Computed values

| crystal | space group | functional | result |
|---|---|---|---|
| KAgHfS3 | P21/m, monoclinic | r²SCAN | gap slope with pressure -66.1 meV/GPa; calculated gap slope with log volume 2.11 eV; calculated least direct gap slope with log volume 1.78 eV; hydrostatic bulk modulus 31.8 GPa |
| W4Ir5Ga | P4/mmm, tetragonal | r²SCAN | interband ε2 (3 eV) 24; interband ε2 (5 eV) 15 |